- Ge (#227), Ge-site Ga at a perfect (undissociated) screw dislocation, Burgers vector 1/2⟨110⟩, line along ⟨110⟩, core structure: glide set, reconstructed with a double period, one defect per 16.1 Å of line: DFT-r2SCAN distance between Ga and its closest neighboring atom at the core, charge -1 2.44 Å, Löwdin atomic charge of Ga at the dislocation core (defect charge state -1) -0.09 e, distance from the dislocation core center to the most stable site, q = -1 4.1 Å, excess Voronoi cell volume in the defect-free core at its preferred segregation site (charge state -1) 1.6 %